With r²SCAN+rVV10, we obtain for AlMe3 adsorbed on α-cristobalite SiO2(101) with 4.9 F per nm² (coverage 0.61 × 10¹⁴ cm⁻², molecular state) (remark: not checked against measurements) an adsorption energy (against half a free Al2Me6 molecule) of 0.03 eV.
Calculations on surface-bound atomic chlorine on copper (111) (lowest-energy site at a coverage of 2.0 Cl/nm²) with RPBE on rescaled rev-vdW-DF2 geometries (remark: the same calculation in rev-vdW-DF2 missed its lab check on pure metals) yield an adsorption energy (Cl taken from gaseous HCl minus ½ H2, negative if exothermic) of -0.74 eV.
Calculations on one H2O molecule on free-standing graphene with a ten-atom hole (two fused rings) whose 8 rim atoms each carry one H with r²SCAN+rVV10 (remark: r2SCAN+rVV10 missed its lab check on the few such cases measured) yield an adsorption energy (in its physisorption well, negative if bound) of -0.370 eV and a barrier to pass through the sheet from its physisorption well of 0.277 eV.
Calculations on AlMe2Cl adsorbed on GaN(0001), with H on three in four of the top Ga atoms (coverage 0.95 per nm², intact) with rev-vdW-DF2//r²SCAN+rVV10 (remark: not checked against measurements; the slab has an unscreened polarization field; a bond of the surface opens) yield an adsorption energy (against half a free [AlMe2Cl]2 molecule) of -0.91 eV.